First-principles data

## CsAcSeS (space group P2/m)
HSE06 hybrid DFT results
remark: doubtful: it includes the strain energy of another functional's geometry
enthalpy of mixing ΔH_mix from the R3̄m end members CsAcS₂ and CsAcSe₂: 8.244 meV per atom